Relaxed structures from a DFT study of a vacancy of Si in Si2N2O (Cmc21)

They can include metastable forms and reference structures, such as a clean host or a free molecule. Learned potentials proposed many of the starting structures, and made any amorphous part.

A periodic cell (N64O32Si63, charge +1, net moment 1 μB), relaxed in HSE06:
159
Lattice="-4.4433 -8.2584 -9.7141 4.4433 8.2584 -9.7141 13.33 2.7528 0" pbc="T T T"
N 1.952 -0.68 -17.767
N 6.383 2.034 -17.769
N 11.386 2.068 -17.794
O 8.879 1.122 -17.267
O 13.339 3.908 -17.307
Si 11.77 3.595 -17.11
Si 1.577 0.832 -17.024
Si 7.307 0.79 -17.018
Si 10.455 0.837 -17.027
N 11.38 3.464 -15.449
N 2.411 -2.081 -15.326
N 1.919 0.679 -15.339
N 6.942 0.67 -15.339
N 10.819 0.735 -15.338
N 2.495 3.434 -15.339
N 6.37 3.423 -15.345
O 8.853 4.333 -14.869
O 4.437 1.578 -14.849
Si 10.417 4.664 -14.766
O 8.91 -1.112 -14.726
O -0.068 -1.094 -14.614
Si 7.318 -0.826 -14.558
Si 10.482 -0.772 -14.554
Si 2.873 1.922 -14.61
Si 6.006 1.913 -14.592
Si 11.702 2.018 -14.636
Si 7.273 4.679 -14.6
Si 1.543 -0.813 -14.544
N 11.06 2.354 -12.966
N 10.756 4.612 -13.016
N 2.493 -3.463 -12.889
N 6.377 -3.429 -12.873
N 1.971 -0.683 -12.887
N 6.891 -0.671 -12.901
N 10.932 -0.535 -12.889
N 2.563 2.084 -12.915
N 6.364 2.079 -12.915
N 6.939 4.828 -12.922
N 15.269 7.558 -12.892
O 13.536 4.161 -12.529
O 0.027 -4.383 -12.381
O 8.838 1.142 -12.395
N 10.813 3.498 -12.379
O 4.456 3.936 -12.366
O 8.947 6.513 -12.353
O 4.413 -1.624 -12.296
Si 1.594 -4.732 -12.141
Si -1.553 -4.621 -12.134
Si 2.837 -1.956 -12.114
Si 5.998 -1.921 -12.127
Si 1.682 0.832 -12.134
Si 7.258 0.83 -12.148
Si 10.392 0.891 -12.087
Si 2.892 3.603 -12.129
Si 6.023 3.59 -12.144
Si 10.505 6.205 -12.095
Si 7.342 6.32 -12.142
N 1.987 -4.892 -10.476
N 6.926 -4.825 -10.469
N -1.938 -4.745 -10.464
N 2.342 -2.1 -10.468
N 6.429 -2.061 -10.473
N 2.031 0.679 -10.472
N 6.926 0.692 -10.476
N 2.515 3.433 -10.462
N 6.427 3.442 -10.479
N 10.976 5.945 -10.477
N 6.988 6.187 -10.465
N 11.303 8.807 -10.481
N 15.281 8.924 -10.471
N 10.809 0.847 -10.439
O -0.019 -6.63 -9.976
O 4.418 -3.818 -9.997
O 8.918 -1.06 -9.972
O -0.112 -0.795 -10.015
O 8.942 4.271 -9.961
O 4.462 7.116 -9.987
O 4.47 1.64 -9.93
O 13.35 7.094 -9.932
Si 1.565 -6.394 -9.726
Si -1.584 -6.289 -9.725
Si 2.832 -3.59 -9.722
Si 5.999 -3.564 -9.746
Si 1.497 -0.781 -9.722
Si 7.334 -0.806 -9.725
Si 10.484 -0.73 -9.702
Si 2.9 1.937 -9.691
Si 6.04 1.945 -9.706
Si 10.548 4.433 -9.65
Si 7.375 4.664 -9.711
Si 11.765 7.315 -9.708
Si 6.037 7.436 -9.73
Si 14.918 7.421 -9.704
Si 16.214 10.172 -9.748
Si 11.637 2.186 -9.647
N -1.955 -6.169 -8.052
N 6.367 -3.416 -8.075
N 6.95 -0.668 -8.053
N 2.488 -3.45 -8.046
N 1.887 -0.68 -8.044
N 10.849 -0.649 -8.033
N 2.504 2.079 -8.023
N 6.422 2.079 -8.036
N 6.967 4.821 -8.042
N 10.815 4.786 -7.976
N 11.374 7.526 -8.047
N 15.301 7.583 -8.034
N 11.425 2.071 -7.938
O 0 -4.369 -7.551
O 4.415 -1.587 -7.56
O 8.903 1.15 -7.49
O 4.464 3.9 -7.511
O 13.327 3.95 -7.47
O 8.877 6.657 -7.464
Si -1.573 -4.665 -7.297
Si 1.566 -4.705 -7.308
Si 2.839 -1.921 -7.311
Si 5.992 -1.895 -7.339
Si 1.566 0.842 -7.269
Si 7.33 0.831 -7.275
Si 2.89 3.592 -7.271
Si 6.039 3.581 -7.279
Si 7.3 6.334 -7.275
Si 10.447 6.306 -7.261
Si 10.477 0.837 -7.238
Si 11.769 3.588 -7.194
N 6.366 -2.064 -5.655
N 2.486 -2.064 -5.63
N 1.956 0.698 -5.6
N 6.924 0.656 -5.606
N 10.841 0.671 -5.572
N 6.408 3.414 -5.604
N 2.505 3.478 -5.594
N 10.863 6.178 -5.595
N 11.388 3.43 -5.537
O 8.884 -1.168 -5.118
O 4.43 1.622 -5.078
O 8.878 4.411 -5.098
O 0.013 -1.142 -5.029
Si 7.315 -0.855 -4.873
Si 6.011 1.908 -4.853
Si 7.298 4.679 -4.85
Si 1.591 -0.813 -4.844
Si 10.456 -0.842 -4.849
Si 11.762 1.912 -4.81
Si 2.861 1.958 -4.843
Si 10.454 4.685 -4.828
N 6.951 -0.816 -3.187
N 2.03 -0.653 -3.182
N 6.386 2.002 -3.177
N 2.449 2.142 -3.178
N 11.349 2.06 -3.153
O 13.325 3.856 -2.682
O 8.852 1.072 -2.643
Si 7.284 0.73 -2.424
Si 1.577 0.848 -2.429
Si 10.435 0.804 -2.419
Si 11.746 3.575 -2.425
N 1.946 0.709 -0.758

A periodic cell (N64O32Si63), relaxed in HSE06:
159
Lattice="-4.4433 -8.2584 -9.7141 4.4433 8.2584 -9.7141 13.33 2.7528 0" pbc="T T T"
N 1.959 -0.679 -17.77
N 6.388 2.038 -17.772
N 11.387 2.069 -17.795
O 8.881 1.123 -17.264
O 13.344 3.903 -17.311
Si 11.776 3.592 -17.104
Si 1.584 0.83 -17.014
Si 7.308 0.792 -17.017
Si 10.46 0.839 -17.022
N 11.38 3.462 -15.449
N 2.412 -2.077 -15.327
N 1.924 0.679 -15.339
N 6.942 0.673 -15.339
N 10.819 0.743 -15.333
N 2.496 3.426 -15.332
N 6.373 3.424 -15.347
O 4.435 1.584 -14.876
O 8.855 4.339 -14.882
Si 10.423 4.659 -14.756
O -0.066 -1.12 -14.657
O 8.908 -1.11 -14.726
Si 7.316 -0.824 -14.559
Si 10.483 -0.764 -14.557
Si 2.868 1.912 -14.564
Si 5.994 1.914 -14.595
Si 11.715 2.027 -14.618
Si 7.277 4.679 -14.603
Si 1.54 -0.803 -14.526
N 11.028 2.348 -12.974
N 10.739 4.605 -13.01
N 2.491 -3.45 -12.887
N 6.383 -3.43 -12.874
N 1.968 -0.663 -12.891
N 6.884 -0.673 -12.903
N 10.926 -0.535 -12.889
N 2.575 2.059 -12.894
N 6.353 2.082 -12.916
N 6.944 4.826 -12.922
N 15.271 7.554 -12.89
O 13.315 3.964 -12.452
O 0.025 -4.387 -12.379
O 8.822 1.128 -12.388
N 10.816 3.492 -12.373
O 4.451 3.959 -12.359
O 4.414 -1.634 -12.299
O 8.955 6.517 -12.35
Si 1.468 0.885 -12.162
Si 1.598 -4.72 -12.143
Si -1.556 -4.617 -12.135
Si 2.821 -1.916 -12.125
Si 5.991 -1.923 -12.128
Si 7.242 0.83 -12.148
Si 10.383 0.897 -12.092
Si 2.885 3.562 -12.142
Si 6.01 3.594 -12.145
Si 10.517 6.193 -12.098
Si 7.35 6.317 -12.143
N 1.989 -4.884 -10.478
N 6.929 -4.824 -10.47
N -1.944 -4.744 -10.466
N 2.356 -2.087 -10.468
N 6.429 -2.063 -10.473
N 1.976 0.696 -10.482
N 6.912 0.69 -10.475
N 2.517 3.438 -10.463
N 6.425 3.44 -10.479
N 10.973 5.951 -10.473
N 6.991 6.184 -10.467
N 11.303 8.812 -10.482
N 15.284 8.927 -10.471
N 10.795 0.849 -10.44
O -0.017 -6.621 -9.976
O 4.421 -3.824 -9.987
O 8.913 -1.059 -9.964
O -0.114 -0.876 -9.96
O 8.948 4.268 -9.959
O 4.466 7.12 -9.987
O 4.455 1.636 -9.923
O 13.351 7.109 -9.925
Si 1.568 -6.386 -9.728
Si -1.584 -6.285 -9.724
Si 2.833 -3.575 -9.729
Si 6.002 -3.565 -9.744
Si 1.497 -0.763 -9.733
Si 7.327 -0.805 -9.724
Si 10.481 -0.726 -9.701
Si 2.871 1.922 -9.717
Si 6.022 1.944 -9.706
Si 11.647 2.18 -9.65
Si 10.56 4.428 -9.658
Si 7.378 4.659 -9.713
Si 11.766 7.317 -9.71
Si 6.042 7.436 -9.729
Si 14.925 7.42 -9.708
Si 16.216 10.172 -9.747
N -1.956 -6.169 -8.054
N 6.377 -3.417 -8.075
N 6.944 -0.669 -8.052
N 2.486 -3.446 -8.049
N 1.901 -0.674 -8.047
N 10.85 -0.652 -8.031
N 2.501 2.082 -8.029
N 6.418 2.078 -8.036
N 6.968 4.82 -8.043
N 10.821 4.787 -7.98
N 11.374 7.529 -8.047
N 15.304 7.588 -8.035
N 11.407 2.073 -7.938
O -0.001 -4.372 -7.55
O 4.419 -1.596 -7.555
O 8.898 1.142 -7.483
O 4.465 3.902 -7.506
O 13.326 3.94 -7.462
O 8.879 6.653 -7.467
Si -1.574 -4.672 -7.285
Si 1.566 -4.702 -7.31
Si 2.838 -1.918 -7.315
Si 5.995 -1.901 -7.333
Si 1.571 0.843 -7.276
Si 7.323 0.83 -7.273
Si 2.888 3.59 -7.278
Si 6.04 3.582 -7.277
Si 7.3 6.334 -7.27
Si 10.449 6.305 -7.264
Si 10.475 0.833 -7.235
Si 11.766 3.583 -7.195
N 2.486 -2.064 -5.632
N 6.369 -2.067 -5.65
N 1.958 0.7 -5.602
N 6.918 0.655 -5.605
N 10.844 0.666 -5.57
N 6.413 3.416 -5.604
N 2.503 3.481 -5.598
N 10.865 6.177 -5.598
N 11.385 3.429 -5.537
O 8.885 -1.154 -5.128
O 4.431 1.63 -5.074
O 8.878 4.412 -5.094
O 0.015 -1.137 -5.027
Si 7.318 -0.857 -4.87
Si 6.013 1.912 -4.851
Si 10.46 -0.853 -4.843
Si 1.594 -0.811 -4.847
Si 11.761 1.909 -4.811
Si 2.859 1.963 -4.846
Si 7.296 4.691 -4.846
Si 10.454 4.685 -4.828
N 6.952 -0.813 -3.186
N 2.037 -0.654 -3.184
N 6.391 2.008 -3.176
N 2.448 2.144 -3.18
N 11.35 2.058 -3.154
O 13.328 3.851 -2.68
O 8.856 1.073 -2.64
Si 7.286 0.731 -2.425
Si 1.582 0.846 -2.431
Si 10.441 0.794 -2.42
Si 11.748 3.572 -2.426
N 1.953 0.708 -0.761

A periodic cell (N64O32Si63, charge +1, net moment 1 μB), relaxed in DD-r2SCAN (31.1% exact exchange):
159
Lattice="-4.4162 -8.2106 -9.6588 4.4162 8.2106 -9.6588 13.2486 2.7369 0" pbc="T T T"
N 1.936 -0.676 -17.665
N 6.341 2.02 -17.668
N 11.323 2.056 -17.691
O 8.826 1.118 -17.173
O 13.259 3.889 -17.214
Si 11.7 3.577 -17.013
Si 1.568 0.829 -16.927
Si 7.264 0.786 -16.922
Si 10.392 0.834 -16.932
N 11.32 3.448 -15.359
N 6.906 0.669 -15.251
N 6.326 3.405 -15.258
N 2.403 -2.067 -15.239
N 1.901 0.679 -15.249
N 10.75 0.736 -15.25
N 2.488 3.417 -15.25
O 4.41 1.566 -14.771
O 8.799 4.304 -14.791
Si 10.353 4.637 -14.684
O 8.858 -1.106 -14.645
Si 11.632 2.009 -14.553
O -0.067 -1.09 -14.533
Si 1.535 -0.81 -14.464
Si 7.276 -0.822 -14.477
Si 10.42 -0.766 -14.472
Si 2.857 1.911 -14.521
Si 5.967 1.901 -14.51
Si 7.231 4.651 -14.519
N 10.995 2.341 -12.892
N 10.682 4.587 -12.942
N 2.485 -3.445 -12.816
N 6.334 -3.411 -12.799
N 1.957 -0.681 -12.815
N 6.854 -0.668 -12.827
N 10.864 -0.531 -12.815
N 2.541 2.072 -12.841
N 6.319 2.066 -12.841
N 6.903 4.799 -12.848
N 15.171 7.513 -12.818
O 13.403 4.063 -12.422
O 0.029 -4.357 -12.314
O 8.783 1.137 -12.329
N 10.736 3.478 -12.311
O 4.428 3.918 -12.3
O 8.893 6.483 -12.284
O 4.387 -1.613 -12.227
Si 1.586 -4.705 -12.073
Si -1.54 -4.592 -12.066
Si 5.962 -1.909 -12.059
Si 1.681 0.826 -12.066
Si 7.214 0.827 -12.08
Si 2.875 3.578 -12.064
Si 5.985 3.571 -12.077
Si 7.298 6.286 -12.074
Si 2.821 -1.944 -12.046
Si 10.327 0.888 -12.02
Si 10.44 6.17 -12.028
N 1.973 -4.863 -10.416
N 6.889 -4.794 -10.409
N -1.919 -4.715 -10.404
N 2.33 -2.086 -10.408
N 6.387 -2.046 -10.413
N 2.017 0.678 -10.412
N 6.891 0.69 -10.416
N 10.739 0.845 -10.379
N 2.505 3.415 -10.403
N 6.384 3.425 -10.42
N 10.908 5.911 -10.419
N 6.95 6.154 -10.405
N 11.239 8.756 -10.422
N 15.185 8.875 -10.41
O -0.111 -0.788 -9.965
O -0.018 -6.592 -9.923
O 4.392 -3.794 -9.945
O 8.866 -1.054 -9.919
O 4.446 1.629 -9.878
O 8.889 4.247 -9.911
O 4.436 7.074 -9.934
O 13.272 7.052 -9.881
Si 1.556 -6.359 -9.672
Si -1.572 -6.252 -9.671
Si 2.816 -3.57 -9.668
Si 5.963 -3.542 -9.692
Si 1.487 -0.776 -9.668
Si 7.292 -0.801 -9.671
Si 6.005 1.934 -9.652
Si 7.331 4.638 -9.658
Si 11.697 7.272 -9.654
Si 6 7.394 -9.675
Si 14.829 7.378 -9.651
Si 16.117 10.114 -9.693
Si 10.422 -0.726 -9.647
Si 2.887 1.926 -9.637
Si 11.567 2.174 -9.594
Si 10.483 4.408 -9.597
N -1.936 -6.134 -8.005
N 2.48 -3.431 -7.999
N 6.324 -3.397 -8.028
N 1.87 -0.677 -7.998
N 6.915 -0.665 -8.007
N 10.78 -0.646 -7.986
N 2.496 2.066 -7.977
N 6.38 2.065 -7.991
N 6.932 4.792 -7.996
N 11.312 7.48 -8.001
N 15.205 7.539 -7.988
N 11.363 2.059 -7.894
N 10.744 4.756 -7.93
O 0.002 -4.342 -7.514
O 4.389 -1.574 -7.523
O 8.851 1.147 -7.453
O 4.439 3.88 -7.473
O 13.247 3.932 -7.433
O 8.825 6.623 -7.425
Si 1.557 -4.677 -7.268
Si -1.56 -4.637 -7.255
Si 2.823 -1.909 -7.271
Si 5.955 -1.882 -7.299
Si 1.557 0.84 -7.229
Si 7.289 0.828 -7.235
Si 10.415 0.834 -7.198
Si 2.875 3.573 -7.231
Si 6.004 3.561 -7.239
Si 11.699 3.569 -7.154
Si 7.258 6.299 -7.235
Si 10.384 6.271 -7.221
N 2.477 -2.05 -5.598
N 6.321 -2.05 -5.622
N 1.939 0.697 -5.568
N 6.89 0.654 -5.574
N 6.366 3.395 -5.572
N 2.497 3.462 -5.562
N 10.794 6.144 -5.563
N 10.77 0.67 -5.54
N 11.326 3.413 -5.505
O 8.831 -1.166 -5.093
O 4.404 1.611 -5.054
O 8.826 4.384 -5.074
O 0.014 -1.137 -5.005
Si 7.272 -0.851 -4.847
Si 1.582 -0.808 -4.818
Si 10.393 -0.838 -4.823
Si 2.845 1.947 -4.817
Si 5.975 1.896 -4.827
Si 11.692 1.901 -4.784
Si 7.256 4.651 -4.824
Si 10.392 4.658 -4.801
N 6.916 -0.814 -3.169
N 2.014 -0.65 -3.164
N 6.344 1.988 -3.16
N 2.439 2.129 -3.16
N 11.285 2.047 -3.135
O 13.244 3.836 -2.67
O 8.799 1.067 -2.631
Si 7.241 0.726 -2.412
Si 1.568 0.845 -2.416
Si 10.373 0.8 -2.406
Si 11.676 3.556 -2.412
N 1.93 0.708 -0.753

A periodic cell (N64O32Si63), relaxed in DD-r2SCAN (31.1% exact exchange):
159
Lattice="-4.4162 -8.2106 -9.6588 4.4162 8.2106 -9.6588 13.2486 2.7369 0" pbc="T T T"
N 1.943 -0.678 -17.668
N 6.344 2.022 -17.67
N 11.324 2.055 -17.693
O 8.828 1.117 -17.17
O 13.264 3.882 -17.219
Si 11.706 3.572 -17.008
Si 1.574 0.826 -16.919
Si 7.265 0.787 -16.922
Si 10.396 0.835 -16.926
N 11.318 3.444 -15.361
N 1.907 0.675 -15.252
N 6.904 0.67 -15.251
N 6.329 3.405 -15.26
N 2.403 -2.064 -15.239
N 10.749 0.742 -15.245
N 2.486 3.407 -15.244
O 4.408 1.571 -14.793
O 8.802 4.308 -14.802
Si 10.36 4.63 -14.673
O -0.065 -1.117 -14.575
O 8.856 -1.105 -14.644
Si 7.273 -0.821 -14.477
Si 10.42 -0.76 -14.475
Si 2.851 1.898 -14.482
Si 5.956 1.901 -14.513
Si 11.645 2.016 -14.535
Si 7.235 4.649 -14.521
Si 1.529 -0.801 -14.444
N 10.963 2.333 -12.9
N 10.668 4.577 -12.936
N 2.481 -3.433 -12.813
N 6.34 -3.413 -12.8
N 1.95 -0.662 -12.817
N 6.846 -0.671 -12.829
N 10.857 -0.532 -12.816
N 2.56 2.044 -12.82
N 6.309 2.067 -12.842
N 6.908 4.795 -12.848
N 15.172 7.507 -12.817
O 13.231 3.94 -12.387
O 0.026 -4.363 -12.312
O 8.767 1.121 -12.321
N 10.744 3.47 -12.305
O 4.424 3.936 -12.295
O 8.903 6.48 -12.282
O 4.387 -1.623 -12.231
Si 1.589 -4.694 -12.075
Si -1.545 -4.59 -12.067
Si 2.804 -1.905 -12.056
Si 5.954 -1.912 -12.06
Si 7.198 0.825 -12.08
Si 1.456 0.879 -12.094
Si 2.868 3.541 -12.074
Si 5.973 3.574 -12.077
Si 7.309 6.281 -12.075
Si 10.318 0.893 -12.024
Si 10.455 6.155 -12.03
N 1.974 -4.856 -10.418
N 6.892 -4.795 -10.41
N -1.927 -4.715 -10.406
N 2.345 -2.074 -10.408
N 6.386 -2.05 -10.413
N 1.957 0.693 -10.421
N 6.875 0.687 -10.414
N 10.724 0.846 -10.38
N 2.507 3.419 -10.403
N 6.381 3.421 -10.419
N 10.905 5.915 -10.414
N 6.954 6.15 -10.407
N 11.237 8.76 -10.422
N 15.187 8.877 -10.411
O -0.017 -6.584 -9.924
O 4.395 -3.803 -9.936
O 8.859 -1.055 -9.913
O -0.114 -0.874 -9.908
O 4.428 1.623 -9.872
O 8.894 4.242 -9.909
O 4.44 7.077 -9.935
O 13.271 7.066 -9.874
Si 1.558 -6.352 -9.674
Si -1.574 -6.25 -9.67
Si 2.817 -3.556 -9.674
Si 5.965 -3.545 -9.69
Si 1.486 -0.761 -9.679
Si 7.284 -0.802 -9.67
Si 2.854 1.909 -9.663
Si 5.984 1.931 -9.652
Si 7.335 4.631 -9.659
Si 11.697 7.272 -9.655
Si 6.006 7.392 -9.675
Si 14.835 7.376 -9.654
Si 16.119 10.112 -9.693
Si 10.418 -0.723 -9.646
Si 11.576 2.166 -9.597
Si 10.496 4.401 -9.604
N -1.938 -6.136 -8.007
N 2.477 -3.43 -8.003
N 6.333 -3.4 -8.028
N 1.884 -0.672 -8
N 6.908 -0.668 -8.005
N 10.779 -0.651 -7.985
N 2.491 2.067 -7.983
N 6.374 2.063 -7.99
N 6.933 4.789 -7.997
N 11.311 7.482 -8.001
N 15.207 7.542 -7.988
N 11.344 2.059 -7.893
N 10.748 4.755 -7.933
O 0 -4.346 -7.512
O 4.393 -1.585 -7.517
O 4.439 3.881 -7.468
O 8.845 1.138 -7.445
O 13.245 3.92 -7.425
O 8.826 6.617 -7.427
Si 1.557 -4.675 -7.269
Si 2.822 -1.907 -7.275
Si 5.958 -1.89 -7.293
Si -1.563 -4.645 -7.245
Si 1.561 0.839 -7.236
Si 7.281 0.825 -7.233
Si 10.412 0.828 -7.195
Si 2.873 3.569 -7.238
Si 6.004 3.561 -7.237
Si 11.695 3.562 -7.155
Si 7.257 6.298 -7.23
Si 10.386 6.267 -7.224
N 2.477 -2.051 -5.599
N 6.324 -2.054 -5.617
N 1.942 0.697 -5.57
N 6.881 0.651 -5.573
N 6.37 3.396 -5.571
N 2.493 3.463 -5.566
N 10.796 6.142 -5.565
N 10.774 0.663 -5.538
N 11.322 3.409 -5.504
O 8.831 -1.15 -5.106
O 8.824 4.384 -5.07
O 0.016 -1.134 -5.002
O 4.404 1.618 -5.049
Si 7.275 -0.854 -4.844
Si 1.585 -0.808 -4.821
Si 10.395 -0.85 -4.817
Si 5.976 1.899 -4.825
Si 11.691 1.896 -4.785
Si 2.842 1.951 -4.82
Si 7.253 4.662 -4.82
Si 10.39 4.656 -4.802
N 6.916 -0.812 -3.168
N 2.022 -0.653 -3.166
N 6.348 1.993 -3.158
N 2.437 2.13 -3.162
N 11.285 2.043 -3.135
O 13.247 3.828 -2.67
O 8.801 1.068 -2.628
Si 7.243 0.726 -2.412
Si 1.573 0.842 -2.418
Si 10.377 0.789 -2.407
Si 11.677 3.551 -2.413
N 1.937 0.705 -0.756

A periodic cell (N64O32Si63, charge +1, net moment 1 μB), relaxed in r2SCAN:
159
Lattice="-4.4423 -8.2515 -9.7119 4.4423 8.2515 -9.7119 13.327 2.7505 0" pbc="T T T"
N 1.94 -0.684 -17.76
N 6.369 2.029 -17.761
N 11.397 2.064 -17.785
O 8.877 1.142 -17.276
O 13.338 3.926 -17.318
Si 11.771 3.596 -17.105
Si 1.575 0.833 -17.022
Si 7.308 0.792 -17.014
Si 10.451 0.84 -17.023
N 11.395 3.467 -15.44
N 2.427 -2.074 -15.318
N 1.908 0.682 -15.335
N 6.951 0.673 -15.332
N 10.805 0.74 -15.331
N 2.507 3.435 -15.331
N 6.357 3.424 -15.337
O 8.855 4.307 -14.869
O 4.434 1.558 -14.843
Si 10.418 4.659 -14.759
O 8.909 -1.129 -14.735
O -0.066 -1.118 -14.627
Si 7.319 -0.828 -14.555
Si 10.479 -0.772 -14.551
Si 2.871 1.917 -14.609
Si 6.003 1.909 -14.585
Si 11.704 2.016 -14.631
Si 7.277 4.672 -14.595
Si 1.542 -0.814 -14.54
N 11.073 2.346 -12.958
N 10.753 4.616 -13.009
N 2.507 -3.462 -12.882
N 6.364 -3.431 -12.867
N 1.957 -0.683 -12.88
N 6.903 -0.675 -12.894
N 10.921 -0.539 -12.884
N 2.566 2.077 -12.907
N 6.353 2.074 -12.907
N 6.949 4.82 -12.914
N 15.253 7.549 -12.886
O 13.524 4.179 -12.552
O 0.03 -4.361 -12.389
O 8.837 1.158 -12.407
N 10.812 3.496 -12.361
O 4.454 3.941 -12.382
O 8.949 6.525 -12.362
O 4.413 -1.602 -12.306
Si 1.594 -4.725 -12.138
Si -1.548 -4.615 -12.131
Si 2.838 -1.948 -12.112
Si 5.994 -1.917 -12.125
Si 1.643 0.835 -12.131
Si 7.261 0.831 -12.144
Si 10.388 0.891 -12.084
Si 2.891 3.606 -12.124
Si 6.021 3.588 -12.141
Si 10.507 6.204 -12.092
Si 7.346 6.317 -12.138
N 1.976 -4.884 -10.47
N 6.937 -4.816 -10.463
N -1.924 -4.739 -10.458
N 2.354 -2.094 -10.461
N 6.416 -2.055 -10.467
N 2.009 0.686 -10.467
N 6.94 0.696 -10.469
N 2.53 3.437 -10.455
N 6.411 3.444 -10.472
N 10.965 5.944 -10.471
N 7 6.185 -10.459
N 11.313 8.804 -10.475
N 15.268 8.921 -10.465
N 10.794 0.847 -10.432
O -0.019 -6.644 -9.987
O 4.418 -3.832 -10.007
O 8.917 -1.081 -9.982
O -0.114 -0.818 -10.024
O 8.941 4.25 -9.974
O 4.462 7.091 -9.998
O 4.468 1.616 -9.945
O 13.351 7.071 -9.943
Si 1.563 -6.391 -9.723
Si -1.58 -6.286 -9.723
Si 2.835 -3.588 -9.719
Si 5.997 -3.562 -9.744
Si 1.494 -0.781 -9.719
Si 7.336 -0.808 -9.723
Si 10.48 -0.734 -9.699
Si 2.901 1.932 -9.691
Si 6.035 1.94 -9.704
Si 10.545 4.425 -9.651
Si 7.377 4.657 -9.709
Si 11.768 7.307 -9.705
Si 6.034 7.427 -9.728
Si 14.914 7.415 -9.7
Si 16.214 10.162 -9.745
Si 11.637 2.181 -9.646
N 6.355 -3.417 -8.07
N -1.939 -6.168 -8.046
N 2.502 -3.451 -8.04
N 1.876 -0.682 -8.038
N 6.962 -0.671 -8.048
N 10.834 -0.653 -8.027
N 2.517 2.074 -8.019
N 6.407 2.073 -8.031
N 6.98 4.813 -8.036
N 10.8 4.777 -7.971
N 11.387 7.516 -8.041
N 15.286 7.575 -8.028
N 11.438 2.065 -7.933
O 0 -4.345 -7.56
O 4.416 -1.566 -7.573
O 8.902 1.171 -7.503
O 4.464 3.918 -7.524
O 13.325 3.967 -7.484
O 8.877 6.673 -7.477
Si -1.57 -4.659 -7.295
Si 1.564 -4.698 -7.306
Si 2.843 -1.917 -7.31
Si 5.989 -1.891 -7.337
Si 1.564 0.845 -7.268
Si 7.332 0.834 -7.274
Si 2.893 3.592 -7.27
Si 6.036 3.58 -7.277
Si 7.303 6.331 -7.273
Si 10.444 6.302 -7.261
Si 10.473 0.84 -7.237
Si 11.77 3.587 -7.193
N 2.502 -2.06 -5.625
N 6.351 -2.057 -5.65
N 1.943 0.701 -5.596
N 6.937 0.66 -5.602
N 10.827 0.675 -5.568
N 6.395 3.415 -5.6
N 2.518 3.479 -5.591
N 10.849 6.176 -5.591
N 11.402 3.432 -5.532
O 8.883 -1.183 -5.133
O 4.43 1.601 -5.09
O 8.878 4.386 -5.11
O 0.015 -1.162 -5.039
Si 7.317 -0.856 -4.873
Si 6.008 1.904 -4.852
Si 1.591 -0.815 -4.844
Si 10.451 -0.843 -4.849
Si 11.765 1.908 -4.81
Si 2.863 1.955 -4.842
Si 7.301 4.673 -4.849
Si 10.451 4.678 -4.827
N 6.964 -0.815 -3.184
N 2.022 -0.656 -3.178
N 6.374 1.998 -3.174
N 2.462 2.136 -3.175
N 11.36 2.054 -3.15
O 8.851 1.093 -2.654
O 13.323 3.87 -2.694
Si 7.286 0.733 -2.423
Si 1.576 0.85 -2.428
Si 10.431 0.808 -2.417
Si 11.747 3.575 -2.424
N 1.934 0.712 -0.754
